First-principles data

Formula & System & Method & Remark & Bond length averaged over the stretching bonds [Å] & Longitudinal interatomic force constant (Cartesian IFC) of the bond [eV/Å²] & H···S H-bond distance [Å] \\
\hline
α-cristobalite SiO$_2$(101) with a single-silanol density of 4.9 nm⁻² & band of the O-H stretch of weakly hydrogen-bonded OH bonded to Si (one mode per cell) at the reacting site after the step O-Hf(OMe)3* + H2S → O-Hf(OMe)2(SH)* + MeOH (earlier: Hf(OMe)4 monomer binds at O-H and loses OMe as MeOH), simulation cell of 1.6 nm² & r2SCAN+rVV10 & the product may have lower forms & 0.969 & 45.8 & 2.47 \\